Calculated properties

Formula	Symmetry	Theory	Result
Sr$_2$Mn$_2$O$_5$	Pbam	r2SCAN+U	effective mass of holes in the b direction 2.2 m₀; effective hole mass parallel to a 3.0 m₀; hole effective mass along [001] 3.5 m₀
Sr$_4$Bi$_2$O	I4/mmm	r2SCAN+rVV10	hole effective mass in the ab plane 0.30 m₀; hole effective mass along [001] 1.3 m₀
Cd4GeS6	Cc	r2SCAN	effective hole mass along a direction 8° from the a axis 0.81 m₀; effective mass of holes in the b direction 1.3 m₀; hole effective mass m$_h$* at 8° from the (001) normal 3.1 m₀
CoF$_3$	P4/mbm	r2SCAN+U	hole effective mass along [001] 2.8 m₀